N3Ta4 [I4/mmm, no. 139], F_i, another low-energy configuration, substitutional F on the N sublattice with the ejected N left off-lattice, F with 5 Ta and 4 N neighbors and 0.66 Å from the closest N site of the perfect crystal / PBEsol on rescaled r²SCAN geometries (remark: not checked against measurements) / energy relative to the most stable r2SCAN site (F with 5 Ta and 3 N neighbors) excluding zero-point energy: 0.38 eV